Calculated properties

With ωB97M-V//ωB97X-D3(BJ), we obtain for the gas-phase dissociation Mg(O2CH)2⁺ (rearranged) → Mg(O2CH) + O2CH⁺ (rearranged) (remark: not checked against measurements) a 0 K dissociation energy of 2.70 eV.

With r²SCAN+rVV10//rev-vdW-DF2, we obtain for RuO(C6H6)(a) → Ru(C6H6)(a) + O(a) on the Ru(10-15) facet (remark: the same calculation in rev-vdW-DF2 missed its lab check; a bond is so stretched that an adsorbate may be little more than its pieces; the barrier may be too low, as DFT didn't follow the whole path) a reaction barrier measured from the adsorbed reactant of 0.28 eV.

With PBEsol, we obtain for tetragonal (P42/nmc) Hf0.5Zr0.5O2 co-doped with La on 6.25% and Al on 6.25% of the cation sites, with compensating vacancies on 3.12% of the O sites (unstressed, disorder represented by a single Hf14Zr14La2Al2O62 quasirandom cell) (remark: not checked against measurements; the tetragonal cell is distorted, and is tetragonal only on average) a shortest edge length of the pseudo-cubic unit cell of 5.103 Å, a pseudocubic lattice parameter bpc, with apc ≤ bpc ≤ cpc of 5.113 Å and a longest edge of the pseudocubic cell of 5.144 Å.

Calculations on hydrogen interstitial (H_i) in amorphous Ga-Zn oxide with Ga:Zn = 2:1 (independent structural model 3 with 168 atoms) with DD-PBE0 + transition-state theory with r²SCAN prefactors (remark: a learned potential made the glass; the activation energy is too high, to judge by measurements) yield a log10 D_eff [cm²/s] (T = 100 °C, EF = CBM, trapping at q = -1) of -28.1, a log10 D_eff [cm²/s] (T = 200 °C, EF = CBM, trapping at q = -1) of -22.3, a log10 D_eff [cm²/s] (T = 300 °C, EF = CBM, trapping at q = -1) of -18.5 and a log10 D_eff [cm²/s] (T = 400 °C, EF = CBM, trapping at q = -1) of -15.8.

Calculations on the reaction O-H* + ZrCp(NMe2)3 → O-Zr(C5H5)(NMe2)2* + HNMe2 (first ligand exchange) on hydroxylated α-Al2O3(0001), with 15.3 bridging OH per nm² (1.37 nm² cell) with HSE06-D3(BJ)//r²SCAN+rVV10 (remark: not checked against measurements; includes a rearrangement after desorption) yield an energy cost of desorbing the gaseous product from the surface of -0.54 eV.

With PBE0-D3(BJ)/SMD//B3LYP-D4, we obtain for Ge–Ge bond cleavage in GeH2(GeH3)-GeH3 (Ge cluster model) by H2O, assisted by NH3, in aqueous solution (extra explicit H2O: 3, etchant: 1 mol/L, pathway: direct, no adduct) (remark: this method missed its lab check; no saddle was found, so a constrained structure stands in for it) a Gibbs energy of activation Δ‡G at 25 °C for step 1 (germanium–oxygen bond formation, germanium–germanium bond cleavage and hydrogen transfer) referenced to the separated reactants of 130.2 kJ/mol.

Calculations on Ag on W's site at the top of the slip by 1/2[11-1] on (112) in W in Im-3m with PBEsol on r²SCAN geometries (remark: not checked against measurements; the reference site may not be converged) yield a ΔE_seg (site adjacent to the fault plane, nearest position, negative = segregation favored) of -1.118 eV.

Calculations on Si-N scission by H3PO4 (aqueous, H-rich nitride or polysilazane cluster model SiH(NH2)2-NHSiH3) (3 additional explicit H₂O, etchant at 1 mol L⁻¹, associative reaction path) with PBE0-D3(BJ)/SMD//B3LYP-D4 (remark: this method missed its lab check; in ωB97M-V/SMD it lies below a neighboring minimum, so is no barrier from that side) yield a Gibbs free energy of the fourth transition state (H transfer) relative to the separated reactants at 25 °C of -57.6 kJ/mol.

With r2SCAN, we obtain for an In atom (bonded to 5 O; 3.84 Å from the defect) at interstitial H (charge +1; as a hydroxyl; nearest metals Zn at 2.7 Å, Zn at 2.7 Å, Zn at 2.7 Å, Zn at 3.5 Å and In at 3.8 Å) in low-density a-InGaZnO4 (ρ = 5.24 g/cm³) (remark: such values missed their lab check, which had only other elements; a learned potential made the glass) an indium-115 quadrupolar coupling C_Q of 221 MHz and a quadrupolar asymmetry of 0.74.

Calculations on SiHF3 on the silicon-terminated (021) surface of C49-phase TiSi2 (lattice parameters a < c < b) with detailed balance with unit sticking on r²SCAN+rVV10//rev-vdW-DF2 (remark: the same calculation in rev-vdW-DF2 missed its lab check on binding energies) yield a lg(k_des/s⁻¹) at T = 200 °C of 13.2, a lg(k_des/s⁻¹) at T = 300 °C of 13.4 and a lg(k_des/s⁻¹) at T = 400 °C of 13.5.

With PBEsol with a finer k-mesh on r²SCAN+rVV10 geometries, we obtain for a ferroelectric Pca2_1 HfO2(001) film sandwiched between Pt(111) electrodes under short-circuit conditions (thickness 8 cation planes, fcc-Pt strained in plane to the ferroelectric, atomically sharp interfaces, monodomain, polarization with respect to the cubic fluorite phase) (remark: the same calculation in HSE06 missed its lab check; the electrode is strained by up to 6.2%; an electrode reconstructed) an electron barrier Φe at the interface with negative bound polarization charge of 2.74 eV, an n-type Schottky barrier with polarisation pointing towards the interface of 2.96 eV, a hole Schottky barrier height with polarization pointing away from the interface of 1.66 eV and a p-type Schottky barrier with polarisation pointing towards the interface of 1.44 eV.

Calculations on a V_O+2H complex in a-InGaZnO (In:Ga:Zn = 5:1:6) (averaged over sites) with r2SCAN (remark: a learned potential made the glass; not checked against measurements) yield a ΔE‡ of the lowest-barrier H hop among metals, defect charge 0 of 0.69 eV.

Calculations on cyclo[C(CH2CH3)CHCH(O)CHCHCH]* on Mo(111) with optB88-vdW//rev-vdW-DF2 (remark: the same calculation in rev-vdW-DF2 missed its lab check) yield a formation energy w.r.t. CH4(g) + H2O(g) + H2(g) of 5.27 eV.

Calculations on the Mg–Ta pair (neutral atoms, isolated) (lowest-energy state found, μ > 0 for Ta(δ+) polarity) with scalar-relativistic r²SCAN yield a μ at 2 Å separation of 0.43 D, a μ at 2.2 Å separation of 0.59 D, a μ at 2.4 Å separation of 0.62 D and a μ at 2.6 Å separation of 0.59 D.

With scalar-relativistic r²SCAN, we obtain for the Be–Hf pair (neutral atoms, isolated) (collision treated classically, repulsive wall only, lowest state found, as a function of relative translational energy) (remark: not checked against measurements) a σMT(E = 100 eV) of 2.35 Å², a σMT(E = 300 eV) of 1.31 Å², a σMT(E = 1000 eV) of 0.610 Å² and a σMT(E = 3000 eV) of 0.269 Å².

Calculations on the product complex of the gas-phase protolysis RuCp2 + CH3OH → Ru(CH3O)Cp + CpH (singlet state) with PBE0-D3(BJ)//ωB97X-D3(BJ) (remark: not checked against measurements) yield an enthalpy change from the free reactants at 298 K of 141.9 kJ/mol.